According to r2SCAN+rVV10, CaCoB (space group P4/nmm) has a PDOS(E_F) of calcium 3d orbitals per eV per atom of Ca of 0.16, a PDOS(E_F) of cobalt 3d orbitals per eV per atom of Co of 0.18 and a PDOS(E_F) of boron 2p orbitals per eV per atom of B of 0.11.